An O atom (bonded to 1 In and 2 Ga; 3.98 Å from the defect) at an O vacancy holding one H (charge -1; as H on metal; the missing O was bonded to 1 In, 1 Ga and 1 Zn; nearest metals Zn at 1.9 Å, Ga at 1.9 Å, In at 2.2 Å, Ga at 3.2 Å and In at 3.7 Å) in In-Ga-Zn oxide (amorphous, 3:2:1 metal atomic ratio) was studied in r²SCAN (remark: such values missed their lab check; a learned potential made the glass; metals trap two of the electrons, and in HSE06 such forms are almost never as stable as charge +1), where its oxygen-17 quadrupolar coupling C_Q equals 4.68 MHz and its η (EFG) equals 0.14. One impact of a neutral 25 eV Ar atom on α-quartz SiO2(0001) with 9.7 geminal silanols per nm², after adding 5.6 HF per nm² (incident along the normal, aimed at a point 0.1 Å from the highest Si atom, on a line that passes 0.63 Å from O 3.1 Å above the top and 0.63 Å from H 2.6 Å above the top, slab at 0 K, depths below the host's highest atom, negative above it) was studied in r2SCAN molecular dynamics (remark: one trajectory, not a mean), where its projectile depth d(t = 53.3 fs) equals -2.70 Å, its projectile depth d(t = 121.3 fs) equals -1.23 Å, its projectile depth d(t = 207.9 fs) equals -2.09 Å, its projectile depth d(t = 294.7 fs) equals -3.31 Å and its projectile depth d(t = 412 fs) equals -4.82 Å. The Sc(Si)–Ti(Si) complex in 4H-carborundum (4H polytype, charge -1, on the Si site with 4 C at 1.88 to 1.89 Å, atom: Ti with 4 C at 1.92 to 2.03 Å, part of the defect) was studied in r2SCAN ΔSCF (remark: such values missed their lab check, which had only other elements), where its Ti 2p core-level binding energy shift relative to substitutional Ti on the Si site in charge state 0 equals -0.64 eV, its initial-state contribution to the Ti 2p core-level shift relative to substitutional Ti on the Si site in charge state 0 equals -0.67 eV and its Ti 2p XPS shift due to final-state effects (referenced to titanium substituting for silicon in the 0 charge state) equals 0.03 eV. The band of the symmetric Si-C stretch of CH3 bonded to Si (one mode per cell) at the reacting site after the step S-H* + SiMe3(NMe2) → S-SiMe3* + HNMe2 on ZB ZnS(110) at a coverage of 1 H₂S per top-layer Zn (2/3 as H₂S*, 1/3 as SH* + H*) (1.2 nm² surface cell) was studied in r2SCAN+rVV10 (remark: not checked against measurements; the product may have lower forms), where its infrared intensity I_⊥ (per cell, field perpendicular to the surface plane) equals 7.3 km/mol. Within ωB97X-D3(BJ), the TS of the ligand exchange SnH₃(CH₃)(g) + SiH₄(g) → SnH₄(g) + SiH₃CH₃(g) (singlet PES) is found to have an absolute frequency of the imaginary mode of 576 cm-1, a bond length d_Sn–Si of the additional bond between the two reacting species of 2.84 Å, a Mayer bond order (MBO) of the additional Sn–Si bond linking the reactants of 0.30 and a total Hirshfeld charge of the reactant 1 fragment of 0.16 e. Within r2SCAN+rVV10, the ligand transfer F* + TiBr4 → Br* + TiFBr3, which hands Br to a top Zr atom (originally bonded to 6 F) on β-ZrF4(100) (1.54 nm² cell) (remark: this method missed its lab check on barriers; a higher saddle may lie on the way; the saddle may be that of another motion) is found to have an intrinsic activation energy (relative to the adsorbed reactant) of 0.18 eV, a transition state energy with respect to the separated reactants of -0.72 eV and a barrier for the reverse step, starting from the adsorbed products of 0.11 eV. An O atom (bonded to 1 In and 2 Ga; 3.80 Å from the defect) at an O vacancy holding one H (charge +1; as H on metal; the missing O was bonded to 1 In and 2 Ga; nearest metals Ga at 1.6 Å, In at 2.1 Å, Ga at 2.1 Å, In at 3.5 Å and Ga at 3.7 Å) in amorphous In-Ga-O with In:Ga = 1:1 was studied in r²SCAN (remark: such values missed their lab check; a learned potential made the glass), where its oxygen-17 quadrupolar coupling C_Q equals 4.37 MHz and its η (EFG) equals 0.89. interstitial H near the interface of Al2O3 on In-terminated InP(001) (9.1 Å into the InP from interface 1, the upper cation-terminated (001) face of InP against Al2O3, bonded to 1 P at charge +1, bonded to 1 In at charge -1) was studied in r²SCAN (remark: one site in one model; its depth differs with its charge; the same calculation in HSE06 missed its lab check), where its effective correlation energy U_eff at charge state 0 equals -0.52 eV. Within RPBE//rev-vdW-DF2, the reaction Pt(CH3)3Cp(g) + 5 chd(g) → Pt(s) + 5 C6H6(g) + CpH(g) + 3 H2(g) + 3 CH4(g) (chd: 1,3-cyclohexadiene) (remark: this method missed its lab check, putting depositions too far uphill) is found to have an electronic energy of reaction of -4.89 eV, a free energy of reaction, ΔG_r, at 200 °C and a partial pressure of 1 bar for each gas of -8.95 eV, a free energy of reaction, ΔG_r, at 300 °C and a partial pressure of 1 bar for each gas of -9.64 eV and a free energy of reaction, ΔG_r, at 400 °C and a partial pressure of 1 bar for each gas of -10.33 eV. Within r²SCAN, a Ga atom (bonded to 5 O; to 4 O without the defect; 3.47 Å from the defect) at an O vacancy holding two H (charge +2; as one H on metal and a hydroxyl; the missing O was bonded to 1 Ga and 3 Zn; nearest metals Ga at 1.8 Å, Zn at 1.9 Å, Zn at 2.5 Å, Ga at 3.2 Å and Zn at 3.2 Å) in amorphous Ga-Zn-O with Ga:Zn = 1:5 (remark: not checked against measurements; a learned potential made the glass; without the cell's charged background, about 0.2 eV higher per unit of positive charge; with the core hole its sign may differ) is found to have an initial-state gallium 1s core-electron binding energy minus its mean value in the film without defects of 0.24 eV and a change in the atom's initial-state Ga 1s binding energy on introducing the defect of 0.15 eV. Within TASK on r2SCAN+rVV10 geometries, (001)-oriented polar orthorhombic Hf₀.₅Zr₀.₅O₂ (space group Pca2_1) between short-circuited titanium-terminated TiN(111) electrodes (8 cation planes thick, ordered alloy, rock-salt TiN strained to fit the film, abrupt single-domain model, polarization counted from cubic fluorite, with Al in place of the metal of the electrode's first plane at its top interface) (remark: not checked against measurements; electrons in the film probably pin an interface's barrier; such voltages were far off in lab checks, mostly with the wrong sign) is found to have a built-in voltage (Φ_Bn,top − Φ_Bn,bottom)/q at D = 0 of -0.13 V. Within rev-vdW-DF2, the band of the bend of OH bonded to Ga (one mode per cell) at the reacting site after the step O-SiH3* + H2O → O-SiH2(OH)* + H2 (earlier: SiH3(NiPr2) binds at O-H and loses NiPr2 as HNiPr2) on InGaZnO₄ (amorphous, surface OH: 6.9 nm⁻²) (1.2 nm² surface cell) (remark: such values missed their lab check in r2SCAN+rVV10; one small patch, and a learned potential made the glass; the product may have lower forms) is found to have a harmonic wavenumber of 826 cm-1.